First-principles data

formula  symmetry  method  bulk modulus [GPa]
CaO6PbSrZr  R3  SevenNet-l3i5 (machine-learned potential)  119
Ge2PdSr2  C2/m  DFT-PBEsol  49